MACE-MPA-0 (machine-learned potential) predicts that Y2Ir2Cu in Immm (-4.5% uniaxial strain along [010]) has an energy relative to the unstrained cell of 12.18 meV/atom and a uniaxial stress, positive in tension of -4.557 GPa.
SCAN predicts that NiAs-type barium monoxide (ε_[1-100] = +2.4%, uniaxial) has an energy relative to the unstrained cell of 2.667 meV/atom and a uniaxial stress, positive in tension of 1.836 GPa.
MACE-MPA-0 (machine-learned potential) gives NaLi2MoF6 in R-3 (+3% uniaxial strain along [0001]) an energy relative to the unstrained cell of 3.315 meV/atom and a uniaxial stress, positive in tension of 2.837 GPa.
SevenNet-l3i5 (machine-learned potential) gives Mn6N in P-31m (+1.6% biaxial strain in the (0001) plane) an energy relative to the unstrained cell of 4.029 meV/atom and a mean in-plane stress, positive in tension of 4.204 GPa.
PET-MAD-S 1.6 (machine-learned potential) gives Cu₂O (copper(I) oxide) in Pn-3m, No. 224 (+3% (111) biaxial strain) an energy relative to the unstrained cell of 4.151 meV/atom and a mean in-plane stress, positive in tension of 2.056 GPa.
SevenNet-l3i5 (machine-learned potential) predicts that KSrRhF₆ in P312, No. 149 ((11-20) in-plane biaxial strain of +1.5%, no out-of-plane cell relaxation) has an energy relative to the unstrained cell of 2.373 meV/atom and a mean in-plane stress, positive in tension of 1.427 GPa.
r²SCAN gives ScInS2 in R-3m (-0.5% biaxial strain in the (0001) plane) an energy relative to the unstrained cell of 0.479 meV/atom and a mean in-plane stress, positive in tension of -0.567 GPa.
r²SCAN gives Sc₂Te₂Se in Cc, No. 9 (+4.5% shear deformation between [010] and [001]) an energy relative to the unstrained cell of 6.509 meV/atom and a shear stress of 1.624 GPa.
r²SCAN predicts that ordered Ag₂AuTa₀.₅Nb₀.₅S₄ in P-4m2, No. 115 ((001) in-plane biaxial strain of -3%, no out-of-plane cell relaxation) has an energy relative to the unstrained cell of 10.76 meV/atom and a mean in-plane stress, positive in tension of -2.280 GPa.
LDA gives stannite Cu2HgSnSe4 in I-42m (+1.5% shear strain between [001] and [110]) an energy relative to the unstrained cell of 0.533 meV/atom and a shear stress of 0.482 GPa.
MACE-MPA-0+D3(BJ) (machine-learned potential) gives Sr₂AlNbO₆ (strontium aluminum niobate) in I4/m, No. 87 (ε_[110] = +1.2%, uniaxial) an energy relative to the unstrained cell of 1.206 meV/atom and a uniaxial stress, positive in tension of 2.648 GPa.
optB86b-vdW predicts that AcF₂I in P-3m1, No. 164 (ε_[1-100] = -2.4%, uniaxial) has an energy relative to the unstrained cell of 4.101 meV/atom and a uniaxial stress, positive in tension of -2.205 GPa.
vdW-DF-cx predicts that antifluorite distrontium silicide (+1.6% (001) biaxial strain) has an energy relative to the unstrained cell of 4.185 meV/atom and a mean in-plane stress, positive in tension of 1.151 GPa.
r²SCAN gives LaAuSn in P6₃mc, No. 186 ((0001) in-plane biaxial strain of +2%, no out-of-plane cell relaxation) an energy relative to the unstrained cell of 12.97 meV/atom and a mean in-plane stress, positive in tension of 3.699 GPa.
OFR2 predicts that ordered PtSe₀.₅S₀.₅ in Fmmm, No. 69 (ε_[100] = -1.5%, uniaxial) has an energy relative to the unstrained cell of 1.946 meV/atom and a uniaxial stress, positive in tension of -1.978 GPa.
LDA gives RbKCaH₄ in I4mm, No. 107 (+5.4% shear deformation between [001] and [100]) an energy relative to the unstrained cell of 1.775 meV/atom and a shear stress of 0.583 GPa.